Calculated properties

1. CuPt-ordered GaAs0.5Sb0.5 (space group R3m), under an applied pressure of 4.5 GPa: PBEsol volume 24.0 Å³/atom